rev-vdW-DF2 gives SiH2F adsorbed on the (10-12) facet of TaSi2 with Si as the terminating layer (remark: this method missed its lab check) a reaction energy to form it from the gases HF, SiH4 and H2 of -1.97 eV. HSE06 on r2SCAN+rVV10 geometries predicts that a free-standing (100) film of 8 cation layers cut from polar orthorhombic (Pca21) HfO2 (polar axis c, bare) (remark: not checked against measurements; the k-mesh can miss a band edge) has a two-surface average ionization energy (IE) of 8.39 eV, an E_vac − E_CBM averaged over both faces of 2.98 eV and a calculated energy band gap (counting any surface states) of 5.41 eV. DFT-r2SCAN gives an interstitial O2 molecule in amorphous In-Ga-Zn oxide (In:Ga:Zn = 10:1:1) (at a site beside a void where it rests at charge 0 as a triplet O2 molecule, with O bonded to In at 2.54 Å, and O bonded to Zn at 2.39 Å) (remark: a learned potential made the glass; not checked against measurements, and a related check on crystals missed; one site in one model) an effective correlation energy U of 0.53 eV. r2SCAN+rVV10 gives GaMe3 adsorbed on Co(0001), with a full layer of H in fcc hollows (coverage 1.19 per nm², intact) (remark: not checked against measurements) a ΔE_ads (negative means binding) of -0.57 eV.